Computed values

With LAK ΔSCF on r2SCAN geometries, we obtain for an In atom (with a share of the trapped electrons; neighbours O at 2.22, 2.23 and 2.26 Å; H at 1.82 Å; nearest metal In at 2.84 Å; 1.82 Å from the defect) at an O vacancy holding one H (charge -1; as H on metal; the missing O was bonded to 4 In; nearest metals In at 1.9 Å, In at 2.0 Å, In at 2.5 Å, In at 2.7 Å and Ga at 3.6 Å) in low-density amorphous InGaZnO₄ (5.53 g/cm³) (remark: not checked against measurements; a learned potential made the glass; metals trap two of the electrons, and in HSE06 such forms are almost never as stable as charge +1; includes a lasting rearrangement of the glass; without the cell's charged background, about 0.2 eV higher per unit of positive charge) an In 3d binding energy relative to the average for indium in the defect-free film of -0.27 eV.